First-principles data

compound, system, functional, remark, result
amorphous InGaZnO₄ cooled from the melt at 270 K/ps, "O atom (bonded to 1 In, 1 Ga and 2 Zn; 3.22 Å from the defect) at interstitial H (charge -1; as H on metal; nearest metals Zn at 1.7 Å, Zn at 1.7 Å, Zn at 2.4 Å, Zn at 2.5 Å and Zn at 3.0 Å)", r²SCAN, "such values missed their lab check; a learned potential made the glass; usually not the lowest form at this charge; the sign means little, as η is near 1", ¹⁷O QCC (C_Q) 3.23 MHz; η (EFG) 0.95
a-In-Zn-O (cation ratio In:Zn = 1:1), "O atom (bonded to 1 In and 3 Zn; 2.49 Å from the defect) at interstitial H (charge +1; as a hydroxyl; nearest metals Zn at 2.5 Å, In at 2.6 Å, In at 2.6 Å, Zn at 2.6 Å and Zn at 2.9 Å)", LAK on r2SCAN geometries, such values missed their lab check; a learned potential made the glass; includes a lasting rearrangement of the glass, ¹⁷O QCC (C_Q) -2.30 MHz
a-InGaZnO (In:Ga:Zn = 4:1:1), "O atom (bonded to 3 In and 1 Zn; 3.09 Å from the defect) at interstitial H (charge -1; as H on metal; nearest metals Zn at 1.6 Å, In at 1.8 Å, In at 3.0 Å, Ga at 3.2 Å and In at 3.2 Å)", LAK on r2SCAN geometries, such values missed their lab check; a learned potential made the glass; usually not the lowest form at this charge, ¹⁷O QCC (C_Q) 4.15 MHz
a-InGaZnO (In:Ga:Zn = 2:2:1), "O atom (bonded to 2 In and 2 Zn; 3.15 Å from the defect) at interstitial H (charge -1; as a hydroxyl; nearest metals Zn at 2.5 Å, In at 2.6 Å, In at 2.6 Å, Zn at 2.9 Å and Ga at 3.0 Å)", r²SCAN, "such values missed their lab check; a learned potential made the glass; metals trap two of the electrons, and in HSE06 such forms are almost never as stable as charge +1; includes a lasting rearrangement of the glass", ¹⁷O QCC (C_Q) 3.09 MHz; η (EFG) 0.27